Simulation summary

HSE06 on r²SCAN geometries gives 30° Shockley partial dislocation with an F interstitial in Si (Fd-3m) (Burgers vector 1/6⟨112⟩, line along ⟨110⟩, glide plane (111), core structure: glide set, with its core atoms paired along the line, one defect per 15.4 Å of line) (remark: the same calculation in r2SCAN missed its lab check) a binding energy to the dislocation (positive = attractive) for a mid-gap Fermi level, charge state -1 at the core and +1 in the bulk of 0.77 eV, a binding energy to the dislocation in charge state +1 (positive = attractive) of 0.77 eV and a binding energy to the dislocation in charge state -1 (positive = attractive) of 1.28 eV.

BEEF-vdW on rescaled rev-vdW-DF2 geometries gives Sb substituting for one Si atom at a depth of 2.7 Å in Si-terminated IrSi(011) (b < a < c setting) (remark: the same calculation in rev-vdW-DF2 missed its lab check on pure metals; reference state: a whole plane shifted sideways, so it may depend on the slab's size) an E_segr from a like site at 4.5 Å depth to this site (negative if exothermic) of 0.08 eV.

HSE predicts that Ca on Al's site in wurtzite AlN (P63mc) (net spin 2 μB at charge +1 and 1 μB at charge 0) has a (+/0) level relative to the valence band maximum of 0.46 eV and a (+/0) level's depth below the conduction band minimum of 5.13 eV.

rev-vdW-DF2 gives C2H2 adsorbed on Ru/Si-terminated CsCl-type RuSi(110) a minimum bond length from adsorbed-species carbon to surface silicon of 1.89 Å, a minimum bond length from adsorbed-species carbon to surface ruthenium of 2.23 Å, a C-H bond length of the adsorbed species of 1.09 Å and a C–C bond length in the adsorbate of 1.41 Å.

r²SCAN on r²SCAN+rVV10 geometries gives intact adsorbed hexafluoroacetylacetone (enol) on bare Si0.5Ge0.5(100), with buckled dimers (p(2×2)) (coverage 0.82 per nm²) (remark: one random arrangement of the alloy) a ΔE_vac relative to the adsorbate-free surface of 0.09 eV.

transition-state theory on HSE06-D3(BJ)//r²SCAN+rVV10 predicts that the reaction [C5H7O2]* + MoOF4 → F* + [C5H7O2]MoOF3* at a full inhibitor layer of acetylacetone (enol) (bound by Hacac + OH* → C5H7O2* + H2O; 3.6 per nm²), less one molecule per cell, on amorphous Al2O3 with 7.2 OH/nm² (1.11 nm² supercell, gas pressure 10 Pa) (remark: not checked against measurements; one patch of a glass that a learned potential made; the product can fall back, so it assumes a further step that takes 1 s; the slab has a lower form; with estimated vibrations) has a log10(r_net / s⁻¹) per site at 250 °C, competing reactions neglected of -14.8, a log10(r_net / s⁻¹) per site at 400 °C, competing reactions neglected of -14.6 and a log10(r_net / s⁻¹) per site at 550 °C, competing reactions neglected of -14.5.

HSE gives interstitial F in ZrO2 (Pca21) (remark: a lower state may be missing; the guest may have taken a host atom's site; the host's gap may be too narrow; this method missed its lab check) a (+/-) level relative to the valence band maximum of 1.90 eV and a (+/-) level's depth below the conduction band minimum of 3.63 eV.

r²SCAN+rVV10 predicts that initially bare amorphous HfO2, after adsorbing 5.0 HF per nm² (1.20 nm² cell) (remark: a rebuilt layer, which a real surface needn't reach; one patch of a glass that a learned potential made) has a number of cleaved back bonds in the supercell of 3.